First-principles data

Q: What does PBEsol give for Zn3Se2Te in C222 (remark: doubtful)?
A: The low-frequency dielectric constant is 11.